Relaxed structures from a DFT study of randomly placed Cr atoms on Mo sites in Mo (Im-3m); 25.0 per 100 lattice sites, begun with parallel moments

They can include metastable forms, forms that only their symmetry keeps from distorting, and reference structures, such as a clean host or a free molecule. Many lattices were held, and may come from another functional. Learned potentials proposed many of the starting structures, and made any amorphous part.

A periodic cell (50 Cr and 150 Mo atoms), relaxed in PBEsol with the lattice free:
200
Lattice="-3.0681 -6.1156 -12.2277 3.0643 -12.2134 6.106 -13.765 -1.5241 4.5727" pbc="T T T"
Cr -4.575 -7.646 -10.668
Mo -6.097 -9.119 -9.179
Cr -3.046 -9.109 -9.175
Mo -6.118 -6.111 -9.16
Mo -3.047 -6.171 -9.147
Mo -13.785 -7.629 -7.662
Cr -10.71 -7.611 -7.672
Cr -1.55 -7.636 -7.657
Mo -1.505 -13.738 -7.632
Mo -7.636 -10.662 -7.626
Mo -1.521 -10.657 -7.627
Mo -4.58 -10.645 -7.626
Mo -7.623 -7.61 -7.635
Mo -4.571 -7.608 -7.598
Mo -4.59 -4.57 -7.54
Mo -6.124 -15.264 -6.094
Mo -3.084 -15.274 -6.109
Mo -12.23 -12.258 -6.11
Mo -9.182 -12.25 -6.052
Mo -6.117 -12.221 -6.062
Mo -3.058 -12.211 -6.06
Cr -15.339 -9.174 -6.09
Mo -12.256 -9.147 -6.114
Mo -9.177 -9.143 -6.127
Cr -6.092 -9.105 -6.109
Mo -3.071 -9.099 -6.115
Mo -12.222 -6.095 -6.104
Mo -9.159 -6.096 -6.126
Cr -6.045 -6.081 -6.082
Cr -3.103 -6.098 -6.081
Mo -7.678 -16.779 -4.577
Mo -4.605 -16.787 -4.595
Mo -1.535 -16.813 -4.575
Mo -13.721 -13.768 -4.605
Cr -10.654 -13.764 -4.555
Mo -1.556 -13.709 -4.561
Mo -10.715 -10.708 -4.56
Mo -7.642 -10.711 -4.574
Mo -13.805 -10.643 -4.571
Mo -13.774 -7.657 -4.556
Mo -7.588 -7.623 -4.626
Cr -4.568 -7.562 -4.629
Mo -1.567 -7.61 -4.602
Mo -7.571 -4.551 -4.606
Cr -4.577 -4.621 -4.635
Mo -1.587 -4.602 -4.62
Cr -7.691 -13.739 -4.516
Cr -4.613 -13.719 -4.536
Mo -4.579 -10.677 -4.548
Mo -1.523 -10.681 -4.54
Mo -10.736 -7.628 -4.548
Mo -9.177 -18.321 -3.072
Mo -6.142 -18.339 -3.082
Mo -12.192 -15.263 -3.096
Cr -9.149 -15.201 -3.057
Mo -6.147 -15.197 -3.056
Cr -9.137 -12.292 -3.073
Mo -12.211 -12.222 -3.059
Mo -6.078 -9.166 -3.088
Mo -6.066 -6.091 -3.136
Cr -3.088 -6.13 -3.143
Cr -6.128 -3.065 -3.096
Mo -3.1 -3.099 -3.111
Mo -0.009 -15.269 -3.024
Mo -3.104 -15.2 -3.023
Mo -6.086 -12.261 -3.037
Cr -3.097 -12.191 -2.975
Mo -0.045 -12.184 -3.043
Mo -9.206 -9.167 -3.049
Mo -3.044 -9.19 -3.034
Cr -0.004 -9.156 -3.044
Cr -12.255 -9.118 -3.043
Mo -15.308 -6.135 -3.033
Cr -12.214 -6.103 -3.008
Mo -9.223 -6.098 -3.04
Mo -13.746 -16.796 -1.563
Mo -10.681 -16.772 -1.557
Cr -7.664 -13.751 -1.581
Mo -10.637 -13.75 -1.575
Mo -7.623 -10.735 -1.553
Mo -4.553 -7.674 -1.581
Mo -1.517 -7.694 -1.573
Mo -13.743 -7.626 -1.568
Mo -4.609 -4.587 -1.608
Mo -1.547 -4.608 -1.57
Mo -7.686 -4.534 -1.553
Mo -7.667 -16.742 -1.531
Mo -4.56 -16.749 -1.51
Cr -13.746 -13.729 -1.53
Cr -4.563 -13.68 -1.535
Mo -1.604 -13.716 -1.496
Mo -13.771 -10.654 -1.546
Mo -10.711 -10.663 -1.549
Cr -4.503 -10.744 -1.51
Cr -1.601 -10.711 -1.519
Cr -10.774 -7.576 -1.534
Mo -7.672 -7.634 -1.549
Mo -13.697 -4.591 -1.54
Cr -10.768 -4.593 -1.537
Mo -1.528 -1.52 -1.533
Mo -6.044 -12.222 -0.05
Cr -3.092 -12.198 -0.06
Cr -12.213 -6.099 -0.076
Mo -3.058 -6.145 -0.053
Mo -12.229 -18.341 -0.023
Cr -9.153 -15.254 -0.026
Cr -3.036 -15.265 0.006
Cr -0.034 -15.321 0.014
Mo -12.226 -15.25 -0.029
Mo -6.1 -15.226 -0.037
Mo -12.258 -12.199 -0.008
Mo -9.15 -12.247 -0.046
Mo -0.029 -12.229 -0.008
Cr -3.062 -9.274 -0.05
Mo -6.061 -9.215 -0.023
Mo -0.011 -9.198 -0.045
Mo -12.233 -9.112 -0.009
Mo -9.211 -9.137 0.008
Mo -9.272 -6.103 -0.043
Mo -6.138 -6.111 -0.035
Mo 0.019 -6.13 -0.038
Cr -9.208 -3.053 -0.038
Mo -6.179 -3.003 -0.029
Mo -3.076 -3.027 0.008
Mo -0.003 -3.02 0.037
Cr -4.546 -10.718 1.446
Mo -10.74 -4.571 1.422
Mo -10.659 -16.786 1.542
Mo -10.686 -13.763 1.518
Mo -7.657 -13.777 1.493
Mo -1.56 -13.82 1.48
Mo -4.542 -13.744 1.481
Mo 1.554 -13.742 1.519
Mo -7.643 -10.699 1.524
Mo -1.565 -10.726 1.467
Mo -13.747 -7.65 1.485
Mo -7.696 -7.654 1.531
Mo -4.583 -7.687 1.494
Mo -1.534 -7.671 1.494
Cr -10.739 -7.638 1.489
Mo -13.749 -4.57 1.469
Mo -4.598 -4.556 1.506
Mo -7.689 -4.539 1.486
Mo -1.515 -4.542 1.533
Cr -7.668 -1.521 1.496
Cr -4.602 -1.505 1.521
Mo -7.672 -16.778 1.558
Mo -10.729 -10.638 1.55
Mo -12.277 -12.191 3.048
Mo -6.091 -12.243 3.036
Mo -3.067 -12.243 3.017
Mo 0.014 -12.213 3.035
Cr -12.229 -9.168 2.998
Mo -6.133 -9.196 3.044
Mo -3.058 -9.216 3.021
Mo 0.01 -9.204 3.038
Mo -12.229 -6.135 2.981
Mo -9.209 -6.136 3.015
Mo -12.253 -3.023 3.007
Mo -9.166 -3.012 3.01
Mo -6.13 -2.991 3.024
Mo -12.236 -15.285 3.066
Cr -9.153 -15.318 3.071
Mo -6.117 -15.269 3.075
Mo -9.183 -12.239 3.068
Cr -9.217 -9.172 3.052
Mo -6.131 -6.106 3.056
Mo -3.054 -6.107 3.051
Mo 0.02 -6.085 3.064
Mo 1.558 -10.708 4.545
Mo -10.695 -7.696 4.519
Mo -10.678 -13.756 4.627
Mo -7.664 -13.82 4.595
Cr -4.607 -13.767 4.573
Mo -1.569 -13.746 4.558
Mo -10.7 -10.7 4.584
Mo -7.695 -10.71 4.601
Mo -4.582 -10.726 4.557
Cr -1.526 -10.702 4.56
Mo -7.685 -7.677 4.609
Mo -4.594 -7.645 4.617
Mo -1.525 -7.649 4.608
Mo -10.726 -4.568 4.569
Mo -7.652 -4.557 4.577
Mo -13.754 -1.535 4.573
Cr -9.16 -15.278 6.061
Cr -9.205 -12.267 6.127
Mo -6.118 -12.274 6.1
Cr -12.205 -12.244 6.101
Mo -3.069 -12.238 6.097
Mo -0.014 -12.222 6.118
Mo -12.208 -9.192 6.069
Cr -9.166 -9.204 6.092
Mo -12.238 -6.074 6.108
Mo -6.143 -9.15 6.172
Cr -10.672 -13.713 7.59
Mo -7.686 -13.742 7.583
Mo -10.663 -10.755 7.587
Mo -7.675 -10.689 7.628
Cr -9.182 -12.224 9.106

A periodic cell (50 Cr and 150 Mo atoms), relaxed in PBEsol with the lattice free:
200
Lattice="0.0125 -6.1061 -12.2277 -12.2207 -6.1026 3.0676 -6.1183 12.2302 -6.1167" pbc="T T T"
Cr -7.605 4.551 -16.813
Mo -12.215 0.041 -15.28
Mo -12.19 3.046 -15.282
Mo -9.142 3.059 -15.298
Mo -6.126 3.095 -15.332
Mo -6.089 6.076 -15.258
Mo -10.719 -1.48 -13.76
Mo -7.619 -1.479 -13.754
Mo -4.563 -1.501 -13.767
Mo -7.645 1.572 -13.77
Mo -4.588 1.57 -13.794
Cr -7.619 4.603 -13.752
Mo -16.788 -1.54 -13.742
Cr -13.803 -1.512 -13.73
Mo -16.777 1.517 -13.745
Mo -13.728 1.525 -13.732
Cr -10.703 1.566 -13.726
Mo -10.678 4.558 -13.706
Mo -6.14 3.113 -12.269
Cr -15.296 -2.997 -12.246
Mo -12.277 -3.027 -12.222
Mo -9.172 -3.035 -12.214
Mo -6.076 -3.011 -12.214
Mo -3.029 -3.02 -12.206
Cr -15.276 -0.026 -12.235
Cr -6.102 0.025 -12.206
Mo -3.072 -0.007 -12.212
Mo -12.228 0.057 -12.237
Mo -9.186 0.075 -12.231
Mo -15.253 3.078 -12.207
Cr -12.161 3.057 -12.175
Mo -9.198 3.097 -12.19
Mo -9.135 6.105 -12.18
Mo -6.14 6.127 -12.206
Mo -6.154 9.182 -12.149
Cr -7.605 -7.665 -10.717
Mo -4.573 -7.685 -10.697
Mo -13.738 -7.622 -10.723
Mo -10.679 -7.648 -10.698
Mo -13.751 -4.553 -10.709
Mo -10.728 -4.574 -10.671
Mo -7.631 -4.59 -10.676
Mo -4.558 -4.571 -10.687
Mo -1.498 -4.59 -10.678
Cr -16.797 -1.502 -10.739
Mo -13.802 -1.506 -10.741
Mo -10.718 -1.485 -10.681
Mo -7.583 -1.458 -10.69
Cr -4.575 -1.486 -10.693
Cr -1.52 -1.51 -10.658
Mo -16.796 1.532 -10.669
Mo -4.624 1.501 -10.711
Mo -13.705 1.57 -10.704
Cr -10.711 1.633 -10.686
Mo -7.663 1.577 -10.7
Cr -10.696 4.521 -10.673
Mo -13.708 4.593 -10.678
Cr -7.684 4.615 -10.714
Mo -4.624 4.624 -10.72
Cr -7.622 7.679 -10.677
Mo -12.198 -9.168 -9.157
Mo -9.14 -9.177 -9.188
Mo -6.102 -6.131 -9.159
Mo -15.294 -3.02 -9.209
Cr -12.234 -3.036 -9.158
Mo -6.082 -3.008 -9.162
Mo -15.309 0.029 -9.187
Cr -6.087 0.019 -9.192
Mo -3.024 -0.035 -9.179
Mo -12.203 0.071 -9.179
Mo -9.179 0.082 -9.176
Cr -12.158 3.068 -9.212
Cr -9.245 3.08 -9.231
Mo -6.161 3.089 -9.199
Mo -3.061 3.067 -9.166
Mo -12.221 6.088 -9.161
Mo -9.162 6.1 -9.201
Mo -6.125 6.196 -9.189
Cr -6.086 9.157 -9.152
Mo -12.233 -6.101 -9.134
Mo -9.154 -6.119 -9.134
Mo -2.998 -6.144 -9.142
Mo -9.176 -3.033 -9.127
Mo -3.021 -3.008 -9.149
Mo -15.26 3.093 -9.124
Mo -13.749 -1.518 -7.656
Mo -7.642 1.535 -7.677
Mo -13.751 1.583 -7.656
Cr -10.701 1.589 -7.725
Mo -10.714 4.567 -7.713
Mo -7.654 4.612 -7.687
Mo -10.704 -7.6 -7.589
Mo -7.621 -7.643 -7.609
Mo -13.724 -4.588 -7.628
Mo -10.685 -4.583 -7.561
Mo -7.663 -4.579 -7.561
Mo -4.552 -4.57 -7.599
Mo -1.522 -4.558 -7.58
Mo -10.693 -1.526 -7.632
Mo -7.609 -1.498 -7.621
Mo -4.56 -1.504 -7.641
Cr -1.515 -1.526 -7.619
Mo -4.599 1.52 -7.646
Cr -16.85 1.582 -7.583
Mo -16.809 4.588 -7.581
Cr -13.757 4.612 -7.641
Mo -4.594 4.675 -7.595
Cr -10.695 7.641 -7.609
Mo -7.584 7.665 -7.632
Cr -4.649 7.688 -7.634
Mo -12.254 3.092 -6.184
Mo -9.185 3.061 -6.182
Mo -12.234 -9.106 -6.07
Cr -12.203 -6.101 -6.078
Mo -6.113 -6.134 -6.06
Mo -12.183 -3.085 -6.08
Cr -9.16 -3.114 -6.058
Mo -6.106 -3.06 -6.08
Cr -2.996 -3.042 -6.082
Mo -12.226 0.021 -6.121
Mo -9.159 -0.006 -6.131
Cr -6.091 0.005 -6.141
Mo -3.014 -0.038 -6.118
Mo -15.334 0.068 -6.088
Mo -15.35 3.088 -6.093
Mo -6.086 3.103 -6.121
Mo -3.032 3.112 -6.063
Cr -15.286 6.11 -6.1
Mo -12.216 6.161 -6.138
Mo -9.164 6.173 -6.126
Cr -6.092 6.178 -6.133
Mo -9.15 9.133 -6.09
Cr -6.114 9.144 -6.144
Cr -9.172 -6.059 -6.046
Mo -4.627 7.628 -4.665
Mo -10.695 -7.578 -4.576
Mo -13.689 -4.594 -4.568
Cr -10.653 -4.594 -4.602
Cr -7.68 -4.599 -4.585
Mo -4.551 -4.603 -4.558
Mo -10.698 -1.584 -4.568
Mo -7.63 -1.565 -4.582
Cr -1.501 -1.578 -4.592
Mo -4.538 -1.544 -4.607
Mo -13.82 1.534 -4.565
Mo -10.715 1.533 -4.615
Mo -7.614 1.522 -4.618
Mo -4.553 1.551 -4.594
Cr -16.829 4.559 -4.581
Mo -13.81 4.618 -4.609
Mo -10.706 4.626 -4.616
Mo -7.601 4.649 -4.627
Cr -4.538 4.619 -4.607
Mo -13.74 7.662 -4.612
Cr -10.693 7.671 -4.597
Cr -7.632 7.677 -4.632
Mo -13.762 -1.522 -4.526
Mo -12.212 -6.111 -3.065
Mo -9.14 -6.095 -3.061
Mo -9.161 -3.094 -3.077
Mo -2.987 -3.083 -3.082
Mo -6.099 -0.026 -3.065
Mo -3.008 -0.015 -3.071
Mo -15.35 3.063 -3.062
Mo -9.167 3.078 -3.076
Mo -6.064 3.088 -3.083
Cr -3.031 3.099 -3.087
Mo -18.305 6.067 -3.059
Mo -15.3 6.097 -3.075
Mo -6.112 6.145 -3.11
Mo -9.186 6.188 -3.088
Cr -12.219 -3.059 -3.047
Mo -6.103 -3.093 -3.014
Cr -15.332 0.007 -3.029
Mo -12.283 -0.028 -3.012
Mo -9.166 -0.029 -3.041
Mo -12.277 3.082 -3.05
Mo -13.727 -4.55 -1.522
Mo -10.679 -4.591 -1.526
Mo -7.616 -4.59 -1.513
Cr -7.623 -1.57 -1.495
Mo -4.584 -1.586 -1.512
Mo -1.459 -1.581 -1.529
Cr -13.779 -1.516 -1.507
Mo -10.734 -1.542 -1.521
Mo -13.808 1.526 -1.513
Mo -10.736 1.521 -1.509
Mo -7.634 1.509 -1.529
Mo -4.548 1.536 -1.545
Mo -1.495 1.525 -1.54
Mo -15.28 -0.011 -0.051
Mo -12.166 -6.145 0.028
Mo -9.128 -3.069 0.005
Cr -6.093 -3.073 0.013
Mo -12.227 -3.046 -0.011
Mo -6.133 -0.067 0.002
Cr -12.256 -0.004 0.001
Mo -9.16 -0.041 0.014
Mo -3.024 -0.037 0.018
Cr -10.657 -4.637 1.515

A periodic cell (50 Cr and 150 Mo atoms), relaxed in PBEsol with the lattice free:
200
Lattice="0.0022 12.2254 6.1135 -0.0017 6.1116 -12.2244 -15.287 -0.0014 -0.0028" pbc="T T T"
Mo -7.625 7.642 -10.767
Cr -4.539 7.705 -10.753
Mo -13.819 7.597 -10.67
Mo -10.699 7.616 -10.725
Mo -1.566 7.666 -10.672
Mo -9.213 6.037 -9.188
Mo -12.251 6.07 -9.161
Mo -6.089 6.126 -9.212
Mo -3.003 6.158 -9.173
Mo -9.178 9.159 -9.188
Mo -6.038 9.176 -9.232
Cr -3.061 9.209 -9.223
Mo -9.184 12.214 -9.151
Cr -0.018 6.132 -9.14
Mo -0.046 9.143 -9.114
Mo -12.262 9.154 -9.144
Mo -12.265 12.207 -9.121
Cr -10.707 4.52 -7.656
Mo -7.686 4.537 -7.657
Mo -13.775 4.583 -7.666
Cr -1.5 4.608 -7.668
Mo -7.638 7.628 -7.661
Cr -1.483 7.647 -7.652
Mo -4.522 7.669 -7.698
Mo -4.527 10.718 -7.69
Mo -1.525 10.724 -7.681
Mo -4.507 13.79 -7.665
Cr -1.526 13.782 -7.736
Mo -4.558 4.579 -7.65
Cr -13.821 7.64 -7.645
Mo -10.737 7.617 -7.648
Mo -13.785 10.693 -7.607
Cr -10.739 10.695 -7.624
Mo -7.642 10.704 -7.641
Mo -13.82 13.734 -7.625
Mo -10.739 13.722 -7.596
Mo -7.621 13.788 -7.63
Mo -0.011 6.143 -6.177
Mo -3.01 9.18 -6.151
Mo -3.038 15.305 -6.18
Mo -0.035 15.284 -6.151
Mo -12.236 6.087 -6.133
Mo -9.211 6.05 -6.122
Mo -6.108 6.093 -6.119
Mo -3.008 6.11 -6.142
Cr -15.283 9.142 -6.143
Mo -12.262 9.191 -6.131
Mo -9.198 9.178 -6.109
Mo -6.082 9.191 -6.109
Mo -15.275 12.242 -6.117
Cr -12.252 12.226 -6.064
Mo -9.211 12.221 -6.083
Mo -6.071 12.244 -6.082
Mo -3.048 12.256 -6.131
Mo -12.252 15.246 -6.062
Mo -9.184 15.303 -6.072
Mo -6.086 15.31 -6.138
Mo -12.24 18.311 -6.102
Cr -0.032 18.32 -6.103
Cr -10.698 4.55 -4.603
Mo -7.653 4.52 -4.574
Mo -4.593 4.522 -4.553
Mo -13.756 4.594 -4.594
Mo -1.514 4.588 -4.587
Mo -10.705 7.64 -4.58
Mo -7.657 7.642 -4.569
Mo -1.493 7.644 -4.582
Mo -13.792 7.66 -4.612
Mo -4.563 7.653 -4.584
Mo -10.72 10.742 -4.561
Cr -4.575 10.726 -4.586
Mo -1.512 10.697 -4.599
Mo -13.742 10.75 -4.57
Cr -13.723 13.726 -4.551
Cr -4.57 13.751 -4.59
Mo -1.515 13.768 -4.594
Mo -13.779 16.801 -4.581
Mo -7.665 16.794 -4.601
Mo -4.57 16.826 -4.625
Mo -1.495 16.857 -4.597
Mo -7.664 10.703 -4.546
Mo -10.73 13.734 -4.505
Mo -7.672 13.756 -4.541
Cr -10.703 16.763 -4.536
Mo -9.155 3.024 -3.084
Mo -12.175 3.073 -3.095
Mo -0.012 3.057 -3.061
Mo -12.226 6.094 -3.064
Mo -9.199 6.076 -3.06
Mo -6.105 12.224 -3.063
Mo -3.051 12.243 -3.068
Mo -6.117 15.26 -3.066
Mo -3.02 15.283 -3.055
Cr -6.126 2.954 -3.041
Mo -3.117 2.993 -3.023
Mo -6.102 6.07 -3.042
Mo -3.016 6.11 -3.003
Cr -0.009 6.136 -3.046
Mo -15.284 9.181 -3.037
Mo -12.238 9.227 -3.049
Cr -9.173 9.208 -3.05
Mo -6.11 9.18 -3.038
Mo -3.043 9.174 -3.04
Mo -15.221 12.267 -3.009
Cr -12.245 12.276 -3.037
Cr -9.222 12.257 -3.015
Mo -12.206 15.234 -3.028
Mo -15.271 15.268 -3.045
Cr -9.237 15.253 -3.019
Cr -7.598 1.531 -1.584
Mo -10.652 1.558 -1.557
Cr -10.689 4.568 -1.553
Mo -10.694 10.785 -1.563
Cr -13.737 13.723 -1.556
Mo -13.778 1.512 -1.525
Cr -4.613 1.515 -1.541
Mo -1.576 1.492 -1.496
Mo -7.645 4.51 -1.534
Mo -4.561 4.526 -1.475
Mo -13.774 4.603 -1.542
Mo -1.557 4.605 -1.49
Mo -4.549 7.627 -1.474
Cr -1.532 7.628 -1.485
Mo -13.806 7.659 -1.537
Mo -10.697 7.66 -1.544
Mo -7.628 7.658 -1.521
Mo -7.674 10.713 -1.518
Mo -4.588 10.679 -1.488
Mo -1.491 10.725 -1.494
Cr -13.754 10.773 -1.533
Cr -10.705 13.747 -1.546
Mo -7.722 13.724 -1.508
Mo -4.562 13.741 -1.513
Cr -1.477 13.758 -1.526
Cr -9.147 3.043 -0.054
Mo -12.229 12.276 -0.08
Mo -0.004 15.248 -0.058
Mo -3.076 0.025 -0.034
Mo -6.062 3.009 -0.038
Mo -0.048 3.046 0.022
Mo -12.212 3.059 -0.024
Mo -12.245 6.109 -0.006
Mo -9.173 6.083 -0.02
Mo -6.055 6.091 0.02
Mo -0.083 6.152 0.023
Mo -12.256 9.217 -0.019
Mo -9.153 9.204 -0.019
Cr -6.079 9.18 0.029
Mo -0.037 9.176 0.022
Cr -15.259 12.237 -0.048
Mo -3.052 12.211 0.032
Cr -9.199 12.273 -0.011
Mo -9.222 15.222 -0.004
Mo -12.178 15.258 -0.034
Mo -3.03 15.253 -0.006
Cr -3.112 3.056 0.053
Cr -3.045 6.098 0.067
Mo -3.042 9.122 0.06
Mo -6.113 12.217 0.058
Mo -6.123 15.22 0.058
Mo -10.693 4.564 1.506
Mo -7.615 4.566 1.501
Cr -4.503 4.568 1.518
Mo -4.499 7.632 1.549
Mo -10.715 7.653 1.536
Mo -7.594 7.67 1.518
Mo -13.806 10.71 1.495
Mo -7.607 10.731 1.52
Mo -10.684 10.759 1.497
Mo -13.752 13.74 1.469
Cr -7.634 13.74 1.546
Mo -1.54 13.711 1.504
Cr -10.658 13.763 1.468
Mo -13.812 4.596 1.556
Mo -1.614 4.633 1.555
Cr -1.56 7.619 1.613
Mo -13.854 7.651 1.572
Mo -1.552 10.632 1.584
Cr -4.577 10.674 1.556
Cr -4.624 13.718 1.58
Mo -6.041 6.117 3.041
Cr -3.001 6.156 3.029
Mo -6.032 9.235 3.05
Mo -12.217 12.247 3.018
Mo -9.112 12.272 3.02
Cr -0.083 6.169 3.071
Cr -3.003 9.141 3.077
Cr -0.104 9.122 3.082
Mo -12.279 9.173 3.064
Mo -9.14 9.204 3.07
Mo -3.118 12.156 3.075
Mo -0.042 12.176 3.069
Mo -6.088 12.258 3.066
Cr -4.557 10.708 4.547
Cr -1.562 10.644 4.56
Mo -13.832 10.684 4.583
Mo -10.688 10.702 4.6
Cr -7.596 10.735 4.568
Mo -6.084 12.244 6.031
Mo -9.137 12.227 6.071
